Computed values

Ti2VCN2 (#107), neutral vacancy on the N sublattice (v_N) (next to 5 Ti and 1 V), calculated in a cell of 30 atoms by GGA-PBEsol => D(E) averaged from about 0.4 eV below to about 0.4 eV above EF 0.461 states/eV per atom
NiCuAl(110) slab (#107), 10.3 Å thick by r²SCAN => D(E) averaged from about 0.2 eV below to about 0.2 eV above EF 0.468 states/eV per atom
MgHgO2 (C2/c) by GGA-PBEsol => mean atomic volume 13.0 Å3/atom
Ti8AgPdZn2 (#139) by WC => D(E) averaged from about 0.4 eV below to about 0.4 eV above EF 0.786 states/eV per atom
SrIrZnGa (#160) by r²SCAN => cell parameter a 4.341 angstrom, c-axis lattice parameter 16.42 angstrom
RbK2Cu3As2 (#166), P-on-As substitution (PAs), 1/8 substitution by GGA-PBEsol => substitution energy -0.15 eV
Nb2AlC MAX phase (P63/mmc), Y substituting for Nb, 1 in 16 by r2SCAN+D3(BJ)-ATM+SOC (remark: doubtful: it includes the strain energy of another functional's geometry) => substitution energy 0.95 eV
Hf2Zr10AlGaSb4 (#44) by GGA-PBEsol => D(E) averaged from about 0.4 eV below to about 0.4 eV above EF 0.482 states/eV per atom, max. Γ phonon freq. (computed cell) 421.8 cm-1, mixing energy relative to HfZr5GaSb2 and HfZr5AlSb2 in the Amm2 structure -0.258 meV per atom